Simulation summary

We ran PET-OMAD-S (machine-learned potential) on epsilon-Cu3Sn (Pmmn) (+1.5% biaxial strain in the (001) plane) and found that its strain energy per atom is 2.857 meV per atom and its avg. in-plane stress (+ = tension) is 2.107 GPa. When Cu2InAlSe4 (I-4, No. 82) (-3% uniaxial strain along [100]) is calculated with DFT-PBE (remark: doubtful: it includes the strain energy of another functional's geometry), the strain energy per atom is 5.794 meV per atom. When Ge3Si3N8 (Cc, No. 9) (+2.4% biaxial strain in the (001) plane, other dimensions held) is calculated with DFT-PBE, the strain energy per atom is 18.30 meV per atom and the avg. in-plane stress (+ = tension) is 10.13 GPa. When HZO (HfZrO4) (P-4m2, No. 115) (+1.6% uniaxial strain along [110]) is calculated with PET-OMat-S+D3(BJ) (machine-learned potential), the strain energy per atom is 3.724 meV per atom and the uniaxial stress (tension positive) is 6.688 GPa. We ran PBE+D3(BJ) on MoSeTe (R3m) (+2.25% shear strain between [1-100] and [11-20]) and found that its strain energy per atom is 2.101 meV per atom and its shearing stress (τ) is 1.366 GPa. When LuH3O3 (P63, No. 173) (+3% biaxial strain in the (11-20) plane, other dimensions held) is calculated with PET-MAD-S 1.6 (machine-learned potential), the strain energy per atom is 9.883 meV per atom and the avg. in-plane stress (+ = tension) is 6.015 GPa. When AlTaO4 (Cmmm) (+3.6% shear strain between [100] and [001]) is calculated with DFT-PBE, the strain energy per atom is 4.494 meV per atom and the shearing stress (τ) is 3.764 GPa. We ran MACE-MPA-0+D3(BJ) (machine-learned potential) on bromine trifluoride (BrF3) (Cmc21, No. 36) (+0.5% biaxial strain in the (001) plane) and found that its strain energy per atom is 0.029 meV per atom and its avg. in-plane stress (+ = tension) is 0.053 GPa. We ran DFT-PBEsol on xenotime yttrium phosphate (+6.75% shear strain between [100] and [001]) and found that its strain energy per atom is 12.36 meV per atom and its shearing stress (τ) is 4.915 GPa. We ran PBE+D3(BJ) on WNbO4 (P-6m2) (-3% biaxial strain in the (0001) plane, other dimensions held) (remark: doubtful) and found that its strain energy per atom is 44.55 meV per atom. When an atomically thin sheet of Ga6Te3Se2S (+6% uniaxial strain along a shortest lattice vector, other dimensions held) is calculated with PET-MAD-S 1.6 (machine-learned potential), the strain energy per atom is 22.19 meV per atom and the 2D uniaxial stress σ (positive in tension) is 3.393 N/m. When TaWN2 (P3m1, No. 156) (+4.5% biaxial strain in the (0001) plane) is calculated with SevenNet-0 (machine-learned potential), the strain energy per atom is 57.67 meV per atom and the avg. in-plane stress (+ = tension) is 13.52 GPa. When GaAl2Sb3 (P3m1) (+2.4% uniaxial strain along [0001], other dimensions held) is calculated with DFT-PBE, the strain energy per atom is 5.007 meV per atom and the uniaxial stress (tension positive) is 2.220 GPa. When Zn2PBr (R3m) (+1.12% shear strain between [11-20] and [1-100]) is calculated with PBE+D3(BJ), the strain energy per atom is 0.203 meV per atom and the shearing stress (τ) is 0.280 GPa. When CoV2S2Se2 (Cm, No. 8) (-0.5% biaxial strain in the (001) plane) is calculated with PET-OMat-S (machine-learned potential), the strain energy per atom is 0.396 meV per atom and the avg. in-plane stress (+ = tension) is -0.845 GPa. We ran MACE-MPA-0 (machine-learned potential) on westerveldite (iron arsenide) (+1.6% biaxial strain in the (001) plane) and found that its strain energy per atom is 4.982 meV per atom and its avg. in-plane stress (+ = tension) is 3.574 GPa.